Calculated properties

Q: What does DFT (r2SCAN) give for oxygen vacancy near the interface of silicon (110) with SiO2 (3.5 Å into the amorphous SiO2 from interface 1, at a site bonded to 2 Si) (remark: one site in one model; one charge is only metastable; the same calculation in HSE06 missed its lab check)?
A: The transition level above valence band of Si (+1/0) is -1.92 eV.